DFT results

An Al interstitial ($\mathrm{Al_{i}}$) in tetragonal Al$_{3}$Hf (I4/mmm) (D022 structure) was studied in RPBE + transition-state theory with r2SCAN vibrations (remark: the same calculation in r2SCAN missed its lab check on diffusion in compounds), where its log10 of the defect diffusivity in the basal plane in cm²/s at 300 °C equals -11.0.
An Y interstitial ($\mathrm{Y_{i}}$) in hexagonal Al$_{3}$Y (P6$_{3}$/mmc) was studied in r2SCAN + transition-state theory with r2SCAN vibrations (remark: this method missed its lab check on diffusion in compounds; a lower path may exist), where its log10 of the defect diffusivity in the basal plane in cm²/s at 300 °C equals -15.1.
a missing Ir atom in the fcc Ir(100) surface (ideal cut) was studied in r2SCAN + transition-state theory with r2SCAN vibrations (remark: this method missed its lab check on pure metals' adatoms), where its log10 of the defect diffusion coefficient in cm²/s at 300 °C equals -15.0, its base-10 logarithm of the surface mass-transport diffusivity δD (cm³/s) at 100 °C equals -38.7, its base-10 logarithm of the surface mass-transport diffusivity δD (cm³/s) at 300 °C equals -28.2 and its base-10 logarithm of the surface mass-transport diffusivity δD (cm³/s) at 400 °C equals -25.3.
Within r2SCAN + transition-state theory with r2SCAN vibrations, interstitial Si in NiSi (Pnma) (remark: this method missed its lab check on diffusion in compounds; its lowest form is Si on Ni's site plus Ni interstitial) is found to have a lg D of the migrating defect in the [001] direction (c axis), D in cm² s⁻¹, 300 °C of -11.4.